| Crystal | Case | Theory | Remark | Shortest adsorbate-surface Rh-Rh bond length [Å] | Nearest surface Rh distance from adsorbate C [Å] | Maximum C-C bond length within the adsorbate [Å] | Longest intra-adsorbate Rh-O bond length [Å] | Longest intra-adsorbate C-O bond length [Å] | Longest intra-adsorbate Rh-C bond length [Å] |
|---|---|---|---|---|---|---|---|---|---|
| Rh(acac)(CO)2 adsorbed on Rh(111) precovered with 7.6 O per nm² | 1.57 nm² cell, acac: acetylacetonate | rev-vdW-DF2 | the layer rearranges into a higher form than its reference, and a lower one may exist; the search may have missed a lower arrangement of the layer | 2.53 | 1.97 | 1.50 | 2.13 | 1.27 | 2.02 |